r²SCAN+rVV10 gives Cs2Pd2USe4 (C2/m) a mean Bader basin volume (Cs) of 35.9 Å³, a mean Bader basin volume (Pd) of 19.6 Å³, a mean Bader basin volume (U) of 20.2 Å³ and a mean Bader basin volume (Se) of 30.2 Å³.
r²SCAN predicts that cubic double perovskite Ba2ScTaO6 has an electron density of states mass of 2.2 m_e, an effective density of conduction states at 300 K of 7.9e+19 per cm³, a distance to the next conduction band of 0.00 eV, a hole mass of 2.1 m_e, a hole density of states mass of 7.0 m_e and an effective density of valence states at 300 K of 4.6e+20 per cm³.